Simulation summary

Compound	Symmetry	System	experimental value	Method	Result
Ga7AlS8	P3m1	+2% biaxial strain in the (0001) plane, other dimensions held	-	r²SCAN0	calculated lowest direct band-gap energy E_dir 3.291 eV
silver dicyanamide (AgC2N3)	No. 62	-1.5% biaxial strain in the (001) plane	-	DFT-r2SCAN	calculated lowest direct band-gap energy E_dir 3.922 eV
In2Al2PAs3	No. 65	at 4 GPa	-	LAK	mean density of states in a window of roughly ±0.2 eV centred on EF 0.419 states/eV per atom
NaAg3HfS4	No. 44	-	-	DFT-PBEsol	electron band mass 0.35 m_e
Pt3Ag5	No. 123	-	-	rMS-RPBEl	relative energy E_rel (reference: R-3m structure) 14.49 meV per atom
BaCa2NP	No. 123	-	-	DFT (LDA)	E_f -1.2 eV atom⁻¹
Cs2CaPbBr6	No. 225	-	-	B3LYP	cell volume per atom 42 Å3/atom
PbNbS3	Pm-3m	-	PbNbS3 (tetragonal): band gap 0 eV (a metal, no gap)	DFT-HSE06	calculated E_gap 0.0 eV